Calculated properties

rutile GeO2 (P42/mnm) with Sb/(Sb+Ge) = 2.08% (7.5×10²⁰ cm⁻³), neutral dopants in a periodic supercell, undoped r2SCAN lattice parameters, without SOC
functional: LAK on r²SCAN geometries
remark: not checked against measurements
E_F relative to the CB edge: 0.853 eV

the reactant complex of the gas-phase protolysis Rh(MeCp)(chd) + HCOOH → Rh(HCOO)(chd) + MeCpH, singlet; MeCpH: 1-methylcyclopentadiene, chd: 1,3-cyclohexadiene
functional: ωB97X-D3(BJ)
S − S(separated reactants) at 298 K and 1 bar: -155.4 J/(mol K)
Hirshfeld fragment charge (first reactant): 0.06 e

bare monoclinic HfO2(001), surface Hf atom (bonded to 5 O, and to F of the adsorbate; 0.8 Å below the adsorbate-free surface's top heavy atom) beside intact adsorbed XeF2, coverage 0.95 per nm²
functional: PBEsol ΔSCF on r²SCAN+rVV10 geometries
remark: its lab check passed, but had no case like this; the surface is metastable, as it has a lower form; its calibration, in a metal, may not carry over; at best metastable, as a reacted form is lower; less sure for a transition metal in a compound
Hf 4f7/2 binding energy (referenced to the vacuum level of the adsorbate-free surface, calibrated to one measured line): 21.93 eV

amorphous In-Ga oxide (In:Ga = 1:5), Ga atom (bonded to 4 O at 1.79 to 1.93 Å), defect-free, quenched sample 4
functional: r²SCAN with semicore states
remark: such values missed their lab check; a learned potential made the glass; the sign means little, as η is near 1
C_Q (e²qQ/h) of ⁷¹Ga: 21.3 MHz

gas-phase reaction MoO2BrI + HI → MoO2I2 + HBr
functional: ωB97X-D3(BJ)
distance between the Mo and Br atoms of the reacting bond in the first reactant: 2.38 Å
Mayer bond order of the reacting Mo-Br bond in the first reactant: 1.03
q_Hirshfeld(Mo) in the first reactant: 0.79 e
H–I interatomic distance for the bond undergoing reaction in the second reactant: 1.61 Å
MBO(H–I) for the reacting bond in the second reactant: 0.99

Si0.5Ge0.5(100)-(2×1), with one H on each dimer atom, band of the bend of GeH bonded to three Si (2 modes per cell) at the reacting site after the step Si-H* + Hf(NEtMe)4 → Si-Hf(NEtMe)3* + HNEtMe, 1.2 nm² cell
functional: rev-vdW-DF2
remark: not checked against measurements; one random arrangement of the alloy; the product may have lower forms
surface-normal component of the infrared intensity per cell: 0.5 km/mol

diamond cubic Si in Fd-3m, defect pair of a substitutional Bi dopant and a substitutional Au dopant (BiSi–AuSi), -1 charge state, S = 1/2, symmetry close to C1
functional: DFT-HSE06
total net spin on gold atoms: 0.18 electrons
total net spin on bismuth atoms: 0.01 electrons
total net spin on silicon atoms: 0.81 electrons

Zn4SeS3 in P-43m, Nb on Zn's site, an ordered alloy, with the pure elements as reservoirs
functional: DFT-HSE06
remark: a hybrid suits this metal reservoir poorly; not checked against measurements
defect formation energy at mid-gap: 1.40 eV
equilibrium charge state for a mid-gap Fermi level: 1 e
formation energy at the VBM for charge state +3: -0.96 eV
formation energy at the VBM for charge state +2: -0.79 eV
formation energy at the VBM for charge state +1: -0.12 eV
formation energy at the VBM for charge state 0: 2.39 eV

Si4O5N2 (amorphous), reaction Si-O + HCl → Si-Cl + H-O of one molecule with one Si-O bond, representative scissile bond of 1.61 Å, attacked Si center bearing 2 O and 2 N, departing O 2-fold coordinated by Si with a bond angle of 167°
functional: r²SCAN+rVV10
remark: barely checked against measurements; a learned potential made the glass; probably about 0.2 eV too low, to judge by coupled cluster on molecules; the highest of 2 saddles; a higher saddle may lie on the way
energy of the transition state with respect to the separated reactants (free molecule and glass): 1.49 eV
reaction barrier measured from the molecule's most stable state beside the bond: 1.02 eV

H on 1L 1T-ZrS2 (one adsorbed atom)
functional: r²SCAN+rVV10
remark: this method missed its lab check on barriers; may depend on the cell and k-mesh
lowest-barrier direction's hop activation energy: 0.623 eV

non-crystalline In-Zn oxide of metal composition In:Zn = 5:1, In atom (bonded to 5 O and 1 H; to 6 O without the defect; 1.99 Å from the defect) at interstitial H (charge -1; as H on metal; nearest metals In at 1.9 Å, In at 2.0 Å, In at 2.9 Å, In at 3.1 Å and In at 3.3 Å)
functional: DFT-r2SCAN
remark: such values missed their lab check, which had only other elements; a learned potential made the glass; usually not the lowest form at this charge; includes a lasting rearrangement of the glass
quadrupole coupling constant C_Q of ¹¹⁵In: -161 MHz
η (EFG): 0.78

Σ27 (115)[1-10] symmetric tilt GB in fcc Cu containing N, interstitial impurity, 1.0 impurity atoms per nm²
functional: LAK + Landauer transport
remark: the same calculation in r2SCAN missed its lab check on pure metals' clean boundaries; may depend on the cell's size; may not be converged; the boundary changed form in its last relaxation
impurity-induced excess boundary resistance (resistance × area): 0.162 fΩ m²
area-normalized resistance: 0.287 fΩ m²
mean electron reflectance: 24.4 %
area-normalized Landauer conductance: 0.8513 ×10¹⁵ S/m²

gas-phase reaction CH2CCHCHCHCCH → CHCCHCHCHCCH + H
functional: r²SCAN+rVV10//PBE0-D3(BJ)
reaction enthalpy Δ_rH at T = 298 K: 324.4 kJ/mol

one H atom filling a single Co vacancy 0.9 Å beneath the Co/Si-terminated (100) facet of CoSi, H in a side position in the vacancy, including vacancy formation
functional: r²SCAN+rVV10 on rescaled rev-vdW-DF2 geometries
remark: the same calculation in rev-vdW-DF2 missed its lab check on pure metals; the slab may have a lower magnetic state
energy change on moving the impurity to this site from an equivalent site 4.3 Å below the surface: -0.89 eV

Cu-for-Ru substitution at the coincidence-site-lattice interface of RuAl(110) with O-terminated α-quartz SiO2(0001), substitutional on Ru (2.5 Å from the interface plane, one solute per 1.26 nm²), 10:6 commensurate cells, misorientation 0°, SiO2 strains 1.1% and -1%
functional: DFT-r2SCAN
remark: not checked against measurements; an idealized interface, with no sites tried inside the SiO2; the partner has distorted; may not be fully relaxed; the host has moments that may be an artifact; the interface was relaxed in a higher electronic state
E_seg relative to a substitutional site in bulk RuAl (negative if bound): -0.12 eV

hexagonal Co in P63/mmc, ledge along [-12-10] on the (10-10)-oriented surface, monolayer-high step on the unreconstructed (30-31) vicinal surface, 11.9 Å wide terraces with closely spaced top two planes, PBEsol minimum-energy edge termination with 8-fold coordinated Co as its least coordinated atom
functional: RPBE on rescaled PBEsol geometries
remark: such dipoles came out smaller than the few measured ones
dipole moment per step-edge period μ_step (positive for a work function decrease): -0.016 D

zircon (O4SiZr), diffusion of interstitial N, path: the lowest for long-range travel, charge +3
functional: DFT-r2SCAN
remark: not checked against measurements
diffusion barrier at -1.5% volume change under isotropic (hydrostatic) strain: 2.527 eV
diffusion barrier at +1.5% volume change under isotropic (hydrostatic) strain: 2.442 eV
activation energy for migration under -2% biaxial strain in the (001) plane: 2.450 eV
activation energy for migration under +2% biaxial strain in the (001) plane: 2.526 eV
migration energy at -1% strain under uniaxial stress along [100], most favorable orientation: 2.440 eV
migration energy at +1% strain under uniaxial stress along [100], most favorable orientation: 2.456 eV

the gas-phase dissociative ionization e⁻ + BCl2(NEt2) → BCl(NEt2) + Cl⁺ + 2 e⁻
functional: CCSD(T)//ωB97X-D3(BJ)
remark: not checked against measurements
0 K thermochemical threshold energy: 18.06 eV

non-crystalline SiOCN with 11 atom % H (represented by Si40O40N18C10H14), reaction Si-C + HBr → Si-Br + H-C of one molecule with one Si-C bond, for cleavage of one typical 1.86 Å bond between the Si under attack (bound to 2 O, 1 N, 1 C) and the departing C (bound to 2 H, 2 Si, at 109°, 110° and 112° to that bond)
functional: rev-vdW-DF2 on r²SCAN+rVV10 geometries
remark: not checked against measurements; the glass is a bond-switching model
energy of the unreacted molecule adjacent to the bond vs. the isolated molecule and guest-free glass: -0.60 eV

Fe_3 cluster on 1L-WS2, energetically preferred flat adsorption geometry
functional: r²SCAN+rVV10
remark: the flat form isn't level
minimum Fe-Fe interatomic distance in the cluster: 2.32 Å
shortest interatomic distance to S in the surface: 2.11 Å
cluster net charge from Bader analysis: 1.23 e
net Hirshfeld spin moment of the cluster: 8.3 μ_B
binding energy of the cluster to the surface, relative to the free cluster in the same frozen geometry (positive if bound): 2.63 eV

anatase O2Ti, defect pair of N on the O site and Al on the Ti site (NO–AlTi), charge +4, C1 symmetry, atom: the defect's Al, with 5 O as neighbours
functional: DFT-r2SCAN
remark: the structure may be metastable in r2SCAN
ω_E (stiffest axis, all other atoms clamped): 570 1/cm
middle principal Einstein frequency of the atom with the rest of the lattice held fixed: 473 1/cm
lowest vibrational wavenumber from the single-atom partial Hessian (all other atoms frozen): 434 1/cm

the gas-phase ligand exchange MoHCl3 + SiH4 → MoH2Cl2 + SiH3Cl
functional: transition-state theory with Eckart tunneling on CCSD(T)//ωB97X-D3(BJ)
remark: not checked against measurements; its basis overbinds saddles with such heavy atoms, so the barrier is probably too low
log10(k_∞/cm³ molecule⁻¹ s⁻¹) at 100 °C: -25.9
log10(k_∞/cm³ molecule⁻¹ s⁻¹) at 200 °C: -23.2
log10(k_∞/cm³ molecule⁻¹ s⁻¹) at 300 °C: -21.4
log10(k_∞/cm³ molecule⁻¹ s⁻¹) at 400 °C: -20.1

amorphous In-Ga-Zn oxide (In:Ga:Zn = 1:1:4), Zn atom (bonded to 4 O; 3.98 Å from the defect) at an O vacancy (charge 0; the missing O was bonded to 4 Zn; nearest metals Zn at 1.6 Å, Zn at 1.9 Å, Zn at 1.9 Å, Zn at 3.0 Å and In at 3.6 Å)
functional: DFT-r2SCAN
remark: not checked against measurements; a learned potential made the glass; with the core hole its sign may differ
initial-state contribution to the Zn 1s binding energy shift from the average over Zn atoms in the defect-free film: 0.12 eV
initial-state contribution to the Zn 1s binding energy shift, referenced to the same atom with no defect present: 0.07 eV

amorphous In-Ga-Zn-O (In:Ga:Zn = 2:1:3), O atom (bonded to 2 In and 2 Zn at 1.89 to 2.26 Å), quenched structure 3, no defects
functional: LAK on r²SCAN geometries
remark: such values missed their lab check; a learned potential made the glass
¹⁷O quadrupolar coupling constant C_Q: 0.95 MHz